Simulation summary

| formula | system | method | remark | result |
|---|---|---|---|---|
| Al substituting for In, with H added, near the a-HfO₂/a-In₃GaZn₂O₈ interface | distance from interface 1 into the amorphous In₃GaZn₂O₈: 1.5 Å | HSE | one site in one model; the glass itself may hold the carrier; the passivant doesn't stay bonded at the defect; includes a wider rearrangement of the stack; its depth differs with its charge; this method missed its lab check | Fermi level above the amorphous In₃GaZn₂O₈ VBM at which charge states +3 and +1 have equal formation energy 0.30 eV |
| H_i near the a-Al₂O₃/a-In₃GaZn₂O₈ interface | amorphous Al₂O₃ layer, 0.2 Å away from interface 2, bonded to 1 oxygen when the charge is +1 and to 1 gallium when it is -1 | HSE | one site in one model; one charge is only metastable; the H stays a proton, with its electrons on the stack's own atoms; its depth differs with its charge; this method missed its lab check | Fermi level above the amorphous In₃GaZn₂O₈ VBM at which charge states +1 and 0 have equal formation energy 4.71 eV; thermodynamic transition level (+1/0), energy below the conduction band minimum of amorphous In₃GaZn₂O₈ -2.44 eV; Fermi level above the amorphous Al₂O₃ VBM at which charge states +1 and 0 have equal formation energy 5.21 eV; thermodynamic transition level (+1/0), energy below the conduction band minimum of amorphous Al₂O₃ 0.23 eV |